hexagonal Si$_3$N$_4$(10$\bar{1}$0) contacted by Cu$_3$Al(021) by r2SCAN+rVV10 with HSE06 band edges (remark: this method failed a lab check: a barrier's change between two metals on one substrate) → electron barrier 3.63 eV, hole barrier 2.16 eV
SnSe(100) [Pnma]/Pr$_2$O$_2$S(0001) interface by r2SCAN+rVV10 → work of separation 0.48 J/m², shortest distance across 2.33 Å, interface dipole 0.59 eV
tellurium replacing silicon at the interface between TiN(001) and Si(001), 1.35·10¹⁴ at./cm² by HSE06 (remark: the reference site may not be converged; a lone dopant may differ; an idealized interface; the same calculation in r2SCAN failed its lab check) → segregation energy (from the interior of Si) -3.12 eV
Zr$_3$GeO$_8$(103)/hexagonal Co(10$\bar{1}$1) interface by r2SCAN+rVV10 (remark: an idealized interface; this method failed its lab check) → inverse interface capacitance with frozen ions -0.3 m²/F, added equivalent oxide thickness with frozen ions -0.1 Å
amorphous SiO2/largely crystalline HfO2 with an oxide layer of 50% Bi and 50% Ge by r2SCAN (remark: a learned potential made the glass) → threshold shift -0.493 V, added thickness 2.933 Å, energy per cation from its crystalline oxide -0.119 eV
ZrC(001) (rock salt structure)/Ir(111) interface by r2SCAN+rVV10 (remark: this method failed its lab check) → work of separation 3.48 J/m², work of adhesion (at most twice the metal's surface energy) 3.48 J/m², contact angle 79 degrees
NiB(010)/BaZrO$_3$(100) interface by r2SCAN+rVV10 → shortest distance across 2.04 Å, interface dipole 2.08 eV
MnTe(0001)/Ba$_2$ZrS$_4$(110) interface by r2SCAN+rVV10 → work of separation 0.97 J/m², shortest distance across 2.49 Å, interface dipole 0.92 eV
I4/mcm Ni2B(211) on Pbcn W2C(111) by r2SCAN+rVV10 → work of separation 4.69 J/m², shortest distance across 1.97 Å, contact potential 0.89 eV
I41md TaAs(001) on I4/mmm CaO2(001) by r2SCAN+rVV10 with HSE06 band edges (remark: this method failed a lab check: a barrier's change between two metals on one substrate) → electron barrier 4.12 eV, hole barrier 0.99 eV
SrSi–Si(001) interface, with interfacial In by r2SCAN with HSE06 band edges (remark: this method failed its lab check) → electron barrier 0.36 eV, hole barrier 0.76 eV
crystalline Nb$_3$AlN$_4$ in contact with HfO$_2$, interfacial oxygen 2 nm⁻² by r2SCAN (remark: a learned potential made the glass; this method failed its lab check) → effective work function 4.134 eV
Nb$_2$AlC–6H-SiC(000$\bar{1}$) interface by r2SCAN → interface energy 0.50 J/m²
CaNb$_2$O$_6$(100)/Ba$_3$SiO$_5$(110) interface by r2SCAN+rVV10 → work of separation 2.12 J/m², shortest distance across 2.30 Å, interface dipole -0.94 eV
P4/mmm FePt(100) on P63/mmc CuAlO2(10-10) by r2SCAN+rVV10 (remark: this method failed a lab check: work of separation) → work of separation 1.14 J/m²
Sc on Si(001) by r2SCAN with HSE06 band edges → electron barrier 0.18 eV, hole barrier 0.94 eV; vs measured: Sc on Si: Schottky barrier for electrons = 0.3 eV (lightly doped n-type, diode saturation current); Sc on Si (amorphous, a-Si:H): Schottky barrier for holes = 0.97 eV (film, hydrogenated amorphous Si, p-type, no intentional insulating layer, dark I-V)
Sn(100) on ZnWO4(010) (wolframite structure) by r2SCAN+rVV10 → spacing 2.73 Å
WSe$_2$(0001) on BP(111)B by r2SCAN+rVV10 with HSE06 band edges → valence offset (film less substrate) 0.88 eV, conduction offset (film less substrate) 0.34 eV
Te in place of As at the interface of Ag(110) on GaAs(110), 2.2×10¹⁴ per cm² by HSE06 (remark: a lone dopant may differ; an idealized interface; the same calculation in r2SCAN failed its lab check on Si and Ge) → energy relative to the main interface site (in place of As, in the interior of GaAs) 1.43 eV, energy relative to the main interface site (in place of As, in the second atomic layer of GaAs) 0.18 eV, energy relative to the main interface site (in place of As, in the first atomic layer of GaAs) 0.00 eV
ZrPt3 on Ge(110) by r2SCAN → interface energy 0.61 J/m²
Sb$_2$Te$_3$(0001)/Rb$_2$Se(111) interface by r2SCAN+rVV10 → work of separation 0.21 J/m², shortest distance across 3.56 Å, interface dipole 1.21 eV
Fm-3m Rh(100) on I4/mmm Sr3Ti2O7(001) by r2SCAN+rVV10 → shortest distance across 2.18 Å, interface dipole 3.21 eV
Pd$_3$Pb–Si(110) interface by r2SCAN with HSE06 band edges (remark: this method failed its lab check) → electron barrier 0.61 eV, hole barrier 0.51 eV
In(001)/Ga$_3$PO$_7$(11$\bar{2}$0) interface by r2SCAN+rVV10 → shortest distance across 2.15 Å